First-principles data

ωB97X-D3(BJ) run on gaseous Mn(OH)(Me-amd)⁺, quintet, cation of: (N,N'-dimethylacetamidinato)(hydroxo)manganese finished: q_Hirshfeld(Mn) = 0.73 e, OH group charge (Hirshfeld) = -0.11 e, Hirshfeld charge on the N,N'-dimethylacetamidinato ligand = 0.39 e, integrated spin density on the Mn atom (Hirshfeld partitioning) = 3.79, unpaired spin population on the hydroxyl ligand from Hirshfeld analysis = 0.12, Hirshfeld spin population on the N,N'-dimethylacetamidinato ligand = 0.09